Simulation summary

Formula	Symmetry	System	Functional	Remark	Result
YTaN2O	Pmc21	at 5 GPa	SOGGA	-	directional harmonic mean hole mass ⟨1/m_h*⟩⁻¹ 1.308 m_0
MgZn3O4	Cm	-	PBEsol	-	directional harmonic mean hole mass ⟨1/m_h*⟩⁻¹ 0.644 m_0
trigonal AlB₂N₂P	P3m1	-	PBEsol	doubtful	directional harmonic mean hole mass ⟨1/m_h*⟩⁻¹ 0.372 m_0
triclinic C₁₂H₄F₄Cl₂Se₂	P1̄	-1.5% [010] uniaxial strain	r2SCAN+D3(BJ)	doubtful	directional harmonic mean hole mass ⟨1/m_h*⟩⁻¹ 1.035 m_0
monoclinic C₂H₆O₆	P2₁/c	under 6 GPa pressure	vdW-DF-cx	-	directional harmonic mean hole mass ⟨1/m_h*⟩⁻¹ 1.504 m_0
trigonal Sr₂SeI₂	P3̄m1	-	MVS	-	directional harmonic mean hole mass ⟨1/m_h*⟩⁻¹ 0.772 m_0; median photon energy hν for optical transitions 7.696 eV
orthorhombic La₃NbO₇	Pnma	-	optPBE-vdW	-	directional harmonic mean hole mass ⟨1/m_h*⟩⁻¹ 2.720 m_0
Cs4CdAs2	R-3m	-	PBEsol	-	directional harmonic mean hole mass ⟨1/m_h*⟩⁻¹ 1.116 m_0; shear modulus (VRH average) 5.59 GPa; VRH Young's modulus 14.63 GPa; elastic stiffness coefficient c11 21.58 GPa; elastic stiffness coefficient c12 8.81 GPa
monoclinic MgSn₂O₃	C2/m	-1% (001) biaxial strain	r2SCAN+D3(BJ)	-	directional harmonic mean hole mass ⟨1/m_h*⟩⁻¹ 0.990 m_0; strain energy per atom 2.031 meV per atom; average in-plane normal stress (+ tensile, − compressive) -1.705 GPa
NaGeBiTe3	P3m1	-	SCAN	-	directional harmonic mean hole mass ⟨1/m_h*⟩⁻¹ 0.444 m_0
monoclinic In₃Ga₄P₆As	Cm	-2.25% (100) biaxial strain	PBEsol	-	directional harmonic mean hole mass ⟨1/m_h*⟩⁻¹ 0.168 m_0; strain energy per atom 11.03 meV per atom; average in-plane normal stress (+ tensile, − compressive) -3.473 GPa
Kr	Fm-3m	at 2 GPa	MS0	doubtful	directional harmonic mean hole mass ⟨1/m_h*⟩⁻¹ 1.545 m_0
tetragonal Cs₂SiCl₅Br	I4mm	-	PBEsol	-	directional harmonic mean hole mass ⟨1/m_h*⟩⁻¹ 1.434 m_0; shear modulus (VRH average) 6.39 GPa; VRH Young's modulus 16.23 GPa; elastic stiffness coefficient c11 22.26 GPa; elastic stiffness coefficient c12 5.95 GPa
orthorhombic Ga₄Al₃Sb₂As₅	Imm2	-	PBEsol	-	directional harmonic mean hole mass ⟨1/m_h*⟩⁻¹ 0.104 m_0
monoclinic C₇H₅BrSe₂	P2₁	-	rVV10	-	directional harmonic mean hole mass ⟨1/m_h*⟩⁻¹ 1.714 m_0
double perovskite MgLa₂GeO₆	-	-	WC	doubtful	directional harmonic mean hole mass ⟨1/m_h*⟩⁻¹ 1.671 m_0
trigonal Pb₂CdBr₆	P3̄1m	-	GLLB-SC	-	directional harmonic mean hole mass ⟨1/m_h*⟩⁻¹ 0.875 m_0
K4In4As3P	P1	-	PBEsol	-	directional harmonic mean hole mass ⟨1/m_h*⟩⁻¹ 0.781 m_0
Sr2GeO2Se2	C2/m	-	PBEsol	-	directional harmonic mean hole mass ⟨1/m_h*⟩⁻¹ 0.782 m_0
wolframite-type GaTaO₄	P2/c	-	SG4	doubtful	directional harmonic mean hole mass ⟨1/m_h*⟩⁻¹ 2.118 m_0
rhombohedral Pb₃CdSe₂Te₂	R3̄m	+1.5% (112̄0) biaxial strain	r2SCAN	-	directional harmonic mean hole mass ⟨1/m_h*⟩⁻¹ 0.359 m_0; strain energy per atom 2.486 meV per atom; average in-plane normal stress (+ tensile, − compressive) 0.903 GPa
monoclinic CaTa₂O₆	C2/m	-	vdW-DF-C09	doubtful	directional harmonic mean hole mass ⟨1/m_h*⟩⁻¹ 1.425 m_0
rhombohedral COSe	R3m	cell parameters taken from COS	LDA	-	directional harmonic mean hole mass ⟨1/m_h*⟩⁻¹ 1.731 m_0; shear modulus (VRH average) 10.69 GPa; VRH Young's modulus 27.69 GPa; elastic stiffness coefficient c11 29.02 GPa; elastic stiffness coefficient c12 14.14 GPa
orthorhombic Ag₃PSe₄	Pmn2₁	+1.6% equibiaxial strain in (100), other strain components zero	PBEsol	doubtful: the gap is so narrow that the bands may be inverted	directional harmonic mean hole mass ⟨1/m_h*⟩⁻¹ 0.808 m_0
rhombohedral LaYScAlO₆	R3	uniaxial ε_[112̄0] = -1.5%, ε_⊥ = 0	PBEsol	doubtful	directional harmonic mean hole mass ⟨1/m_h*⟩⁻¹ 1.804 m_0
tetragonal RbMgCuTe₂	I4̄m2	+1% [110] uniaxial strain	PBEsol	doubtful	directional harmonic mean hole mass ⟨1/m_h*⟩⁻¹ 0.482 m_0
rhombohedral Hf₃TiS₈	R3̄m	-	PBEsol	-	directional harmonic mean hole mass ⟨1/m_h*⟩⁻¹ 0.288 m_0
Al4ZrGeS10	Amm2	+0.5% biaxial strain in the (100) plane	GLLB-SC	-	directional harmonic mean hole mass ⟨1/m_h*⟩⁻¹ 0.585 m_0
SrZnO2	R-3m	+2% biaxial strain in the (10-10) plane	vdW-DF2	-	directional harmonic mean hole mass ⟨1/m_h*⟩⁻¹ 1.473 m_0; strain energy per atom 6.454 meV per atom; average in-plane normal stress (+ tensile, − compressive) 2.533 GPa
orthorhombic Hg₂MgZnSe₄	Aem2	-	PBEsol	doubtful: the gap is so narrow that the bands may be inverted	directional harmonic mean hole mass ⟨1/m_h*⟩⁻¹ 0.081 m_0
orthorhombic Ti₃Pt₃Ge₂Si	Imm2	-0.8% (001) biaxial strain	r2SCAN	-	directional harmonic mean hole mass ⟨1/m_h*⟩⁻¹ 0.653 m_0; strain energy per atom 1.560 meV per atom; average in-plane normal stress (+ tensile, − compressive) -1.671 GPa
GeTiO3	P4mm	at 8 GPa	SCAN	-	directional harmonic mean hole mass ⟨1/m_h*⟩⁻¹ 0.570 m_0